Simulation summary

compound; space group; case; theory; Seebeck coefficient at 900 K (doping 1e+18 per cm³) [μV/K]; Seebeck coefficient at 900 K (doping 1e+19 per cm³) [μV/K]; Seebeck coefficient at 900 K (doping 1e+20 per cm³) [μV/K]; Seebeck coefficient at 900 K (doping 1e+21 per cm³) [μV/K]
Ca6Ge2NF; No. 225; positive charge carriers (holes); HSE06 + SOC; 333; 367; 198; 84